Computed values

Within DFT-r2SCAN, Sn at the Rh(111)/β-Si3N4(0001) coincidence interface (1.56 nm² of interface per solute atom, surface cell ratio 25:3, relative rotation 30°, residual Si3N4 strain 2% / 2%) (remark: not checked against measurements; an idealized interface, with no sites tried inside the Si3N4; the host has moments that may be an artifact; the fracture surfaces are metastable) is found to have a surface segregation energy, substitutional solute in bulk Rh to the Rh fracture surface, negative if bound of -1.43 eV.
Within DFT-r2SCAN, Si segregated to the coincidence interface between Rh(111) and Ti(0001) (solute coverage 1 atom per 1.00 nm², 16:13 coincidence cell, 13.9° rotation, Ti strained 1.6% and 1.6%) (remark: not checked against measurements; an idealized interface, with no sites tried inside the Ti; a lower structure may exist; the conductor would break within itself first) is found to have an energy of segregation to the free titanium fracture surface from substitutional solution in bulk rhodium (negative when exothermic) of 1.20 eV.